Simulation summary

1. clean (110) surface of tungsten, HfCl4 adsorbed on a full inhibitor layer of dichlorodimethylsilane (bound by SiMe2Cl2 → SiC2H6* + 2 Cl*; 2.0 per nm²), 1.48 nm² periodic slab model: r2SCAN+rVV10 (remark: the inhibitors move aside, over an unknown barrier) d(Cl_ads–W_surf), shortest 2.52 angstrom, smallest separation between an Hf atom of the molecule and an Cl atom of an inhibitor 2.56 angstrom, vertical position of the precursor's Hf atom relative to the topmost non-hydrogen atom of the unperturbed layer, positive above 0.4 angstrom, sum of the Bader net atomic charges over the adsorbed molecule -0.10 e